Computed values

DyPd5Ge (P4/mmm) / RPBE (remark: +0.87 eV on another face) / ΔE_H* − ΔE_S* (RPBE): 1.12 eV
SmCu2Al (P63/mmc) / r²SCAN / ρ_calc: 6.99 g cm⁻³ / energy relative to the most stable decomposition products: 26 meV/atom / electronic DOS g(EF): 0.68 per eV per atom
AgCdGaTe3 (C2221) / the study of doping limits (r2SCAN, against HSE06's band edges) / p-type pinning level E_pin − E_VBM: 0.15 eV / depth of the n-type pinning level below the bottom of the conduction band: 0.27 eV
Co7Al (Fm-3m) / r²SCAN / average volume per atom: 11 Å³ per atom
Zn2SnSiN4 (Pc) / r²SCAN / net magnetization: 0.0 μB per atom
GdZrCu4Si4 (P4/mmm), (103) surface plane / r²SCAN / E_surf: 1.4 J/m2
IrGa2 (Fm-3m), (311) surface plane / r²SCAN (remark: perhaps lowered by a distortion) / E_surf: 1.2 J/m2
Sc5Se2 (C2/c) / r²SCAN / bulk modulus B0: 69 GPa
Gd2Hg (I4/mmm) / r²SCAN / maximum magnetic moment on an individual atom: 7.48 Bohr magnetons / μ_0M_s: 2.19 T / abs(P(EF)): 14 % / ferromagnetic stabilization energy relative to the lowest competing magnetic order: 41 meV per magnetic atom
Cu2AgSn (P63/mmc), (10-13) surface plane / r²SCAN / E_surf: 1.0 J/m2
Tl2Hg3Te4 (C2/c), (111) surface plane / r2SCAN+rVV10 / E_surf: 0.3 J/m2
CuIn5Te8 (C2), gap: HSE06, wavelength: 589, thickness: 500 / r²SCAN / computed Kane energy at the minimum direct band gap: 0.73 eV
Y3GaO6 (Ia-3), non-spin-polarized / r²SCAN / formation enthalpy: -3.3 eV per atom
Ba2YCoO5 (P21/c) / HSE06 / net magnetization: 0.0 μB per atom
InAl2N3 (Cmc21) / r2SCAN+rVV10 / ρ_calc: 4.94 g cm⁻³ / energy relative to the most stable decomposition products: 5 meV/atom / cohesive energy Ec: 5.25 eV per atom
PbTeSe3 (Pnma) / r2SCAN+rVV10 / average volume per atom: 30 Å³ per atom